First-principles data

Formula & System & Method & Remark & ΔEB(In 1s, initial state) with respect to the pristine-film In average [eV] & Initial-state ΔBE(In 1s) vs. the same atom without the defect [eV] \\
\hline
InGaZnO4 with an amorphous structure & In atom (bonded to 5 O; 2.17 Å from the defect) at an O vacancy (charge 0; the missing O was bonded to 3 In and 1 Ga; nearest metals In at 1.7 Å, In at 2.2 Å, Ga at 2.2 Å, In at 2.3 Å and Ga at 3.5 Å) & r2SCAN & not checked against measurements; a learned potential made the glass; it may ionize in a larger cell; with the core hole its sign may differ & 0.28 & 0.18 \\